First-principles data

According to PET-OMat-S (machine-learned potential), the (11-20) surface of MoP (P-6m2) (11.3 Å film) has a surface energy of 2.3 J/m2.
At the PET-OMAD-S (machine-learned potential) level, zinc blende cadmium telluride(110) surface (film 9.4 angstroms in thickness) shows a surface energy of 0.3 J/m2.
According to PET-MAD-S 1.6 (machine-learned potential), YLuB4C4 (P4/m) has a cell volume per atom of 10 A^3/atom.
According to PET-OMat-S (machine-learned potential), ScGaAl2P4 (P1) has a cell volume per atom of 22 A^3/atom.